Computed values

* aqueous [Mn(NH2OH)2(H2O)4]²⁺, octahedral, sextet, ligand bound by 1 O on N and 1 amine N, protonated at O on N and amine N; ligand, in any protonation state: hydroxylamine: ωB97M-V/SMD//B3LYP-D4 with no outer waters Wiberg bond order from Mn to the ligand's O on N 0.20, Mn–ligand Wiberg bond order (amine N donor) 0.18, smallest WBI between Mn and a coordinated water molecule 0.13, WBI_max(Mn–OH₂) 0.15